Calculated properties

When gaseous RhCp(CO)(thf) (name: carbonyl(cyclopentadienyl)(tetrahydrofuran)rhodium) is calculated with G0W0@ωB97X-D3(BJ)//ωB97X-D3(BJ) (remark: not checked against measurements), the E_B of occupied level 1 (numbered from the HOMO, degenerate levels grouped) is 6.3 eV, the E_B of occupied level 2 (numbered from the HOMO, degenerate levels grouped) is 7.2 eV, the E_B of occupied level 3 (numbered from the HOMO, degenerate levels grouped) is 7.9 eV, the E_B of occupied level 4 (numbered from the HOMO, degenerate levels grouped) is 8.5 eV, the E_B of occupied level 5 (numbered from the HOMO, degenerate levels grouped) is 9.1 eV and the E_B of occupied level 6 (numbered from the HOMO, degenerate levels grouped) is 9.6 eV.

When tetragonal (P42/nmc) ZrO2 with Sn on 6.25% of the cation sites (clamped to the polar phase's (001) plane at 0% biaxial strain, in its own lowest orientation, one quasi-random Zr30Sn2O64 cell) is calculated with r2SCAN+rVV10 (remark: this method missed its lab check), the energy difference from the polar Pca2_1 film, E − E_film(Pca2_1) is 28.5 meV per formula unit.